{"compound": "Rb2SI4", "space_group": "I4/mmm", "method": "r²SCAN", "compression modulus [GPa]": 9}
{"compound": "vacancy-ordered double perovskite rubidium hexachlorostannate", "method": "r²SCAN", "compression modulus [GPa]": 15}
{"compound": "ScNi", "space_group": "Pm-3m", "method": "PET-OMAD-S (machine-learned potential)", "compression modulus [GPa]": 111}
{"compound": "CoPt6Ni5", "space_group": "Immm", "method": "EAM (force field)", "compression modulus [GPa]": 217}
{"compound": "Ga2Al4As5P", "space_group": "P3m1", "method": "GFN1-xTB (tight binding)", "compression modulus [GPa]": 65}
{"compound": "Eu2Au4GaGe3", "space_group": "P-4m2", "method": "MACE-MPA-0 (machine-learned potential)", "compression modulus [GPa]": 77}
{"compound": "MnIrCoPb", "space_group": "F-43m", "system": "in the MnIrCoGe lattice", "method": "r²SCAN", "compression modulus [GPa]": 370}
{"compound": "Ta4Mo3Ir", "space_group": "Pmmm", "method": "PET-MAD-S 1.6 (machine-learned potential)", "compression modulus [GPa]": 197}
{"compound": "Ti2Au3", "space_group": "Cmcm", "method": "EAM (force field)", "compression modulus [GPa]": 133}
{"compound": "CsBrF6 (cesium hexafluorobromate)", "space_group": "R-3m", "method": "GGA-PBEsol", "compression modulus [GPa]": 11}
{"compound": "CsAgO", "space_group": "I4/mmm", "system": "on the lattice of CsAuO", "method": "PET-OMAD-S (machine-learned potential)", "compression modulus [GPa]": 27}
{"compound": "Pt3Ir2Al", "space_group": "Cmmm", "method": "r²SCAN", "compression modulus [GPa]": 276}
{"compound": "KTlZn2Bi2", "space_group": "P-3m1", "method": "SevenNet-l3i5 (machine-learned potential)", "compression modulus [GPa]": 18}
{"compound": "La2CuSn6", "space_group": "Amm2", "method": "PET-OMAD-S (machine-learned potential)", "compression modulus [GPa]": 60}
{"compound": "ZrNiSi", "space_group": "P-62m", "method": "PET-OMat-S (machine-learned potential)", "compression modulus [GPa]": 151}
{"compound": "Y2SiGe", "space_group": "Amm2", "method": "GGA-PBEsol", "compression modulus [GPa]": 92}
{"compound": "AgMg5", "space_group": "I4/mcm", "method": "PET-MAD-S 1.6 (machine-learned potential)", "compression modulus [GPa]": 40}
{"compound": "NbTa3Co7Cu", "space_group": "P3m1", "method": "PET-OMat-S (machine-learned potential)", "compression modulus [GPa]": 205}
{"compound": "C4Cl3CoO4Ge", "space_group": "R3", "system": "in the C4Cl3CoO4Si lattice", "method": "PET-OMAD-S+D3(BJ) (machine-learned potential)", "compression modulus [GPa]": 9}
{"compound": "WPtNi2Al4", "space_group": "R3m", "method": "SevenNet-0 (machine-learned potential)", "compression modulus [GPa]": 153}
{"compound": "UAg2Si2", "space_group": "I4/mmm", "method": "GGA-PBEsol", "compression modulus [GPa]": 125}
{"compound": "Ba4SbTe2I", "space_group": "I4/mmm", "method": "r²SCAN", "compression modulus [GPa]": 27}
{"compound": "PbTaNO2", "space_group": "P4/mmm", "method": "GGA-PBEsol", "compression modulus [GPa]": 215}
{"compound": "Mg2Ge2NSb3", "space_group": "C2", "method": "PET-MAD-S 1.6 (machine-learned potential)", "compression modulus [GPa]": 52}
{"compound": "AgNi2SbTe4", "space_group": "I-42m", "method": "GGA-PBEsol", "compression modulus [GPa]": 60}
{"compound": "GaAlBAs3", "space_group": "Cm", "system": "in the GaAlBP3 lattice", "method": "GGA-PBEsol", "compression modulus [GPa]": 147}
{"compound": "TaHf2Cr4Mo", "space_group": "Pmmm", "method": "r²SCAN", "compression modulus [GPa]": 188}
{"compound": "Nb5WCo4", "space_group": "P4/mmm", "method": "GGA-PBEsol", "compression modulus [GPa]": 228}
{"compound": "ordered Cs0.5Rb0.5H", "space_group": "P4/mmm", "method": "PBEsol+D3(BJ)", "compression modulus [GPa]": 18}
{"compound": "CTAS (Ca3Al3Si2TaO14)", "method": "GGA-PBEsol", "compression modulus [GPa]": 110}
{"compound": "BiInSe2", "space_group": "R-3m", "method": "GGA-PBEsol", "compression modulus [GPa]": 42}
{"compound": "Sc3SnO2", "space_group": "P6_3/mmc", "system": "in the Sc3SnN2 lattice", "method": "r²SCAN", "compression modulus [GPa]": 119}